hexagonal VMoGaC (P$\bar{6}$m2, no. 187) by r2SCAN => ρ × λ (worst axis) 75.3 ×10⁻¹⁶ Ω m²
monoclinic La$_3$Au$_2$Ge$_4$ (C2/m, no. 12) by r2SCAN => ρ × λ (worst axis) 41.2 ×10⁻¹⁶ Ω m²
tetragonal VFe$_4$Al$_3$ (P4/mmm, no. 123) by r2SCAN => ρ × λ (worst axis) 63.3 ×10⁻¹⁶ Ω m²
tetragonal Hf$_2$NbRu$_5$B$_2$ (P4/mbm, no. 127) by r2SCAN => ρ × λ (worst axis) 31.3 ×10⁻¹⁶ Ω m²
monoclinic Ba$_8$Ag$_2$Al (Cm, no. 8) by r2SCAN => ρ × λ (worst axis) 90.4 ×10⁻¹⁶ Ω m², charge-current spin polarization P$_j$ 18 %
hexagonal LaAg$_3$Al$_2$ (P6/mmm, no. 191) by r2SCAN => ρ × λ (worst axis) 16.8 ×10⁻¹⁶ Ω m²
IrHCl6 (#12) by r²SCAN+rVV10 => ρ × λ (worst axis) 274 ×10⁻¹⁶ Ω m²
orthorhombic CaAg$_2$Au$_{10}$ (Fmmm, no. 69) by r2SCAN => ρ × λ (worst axis) 19.4 ×10⁻¹⁶ Ω m²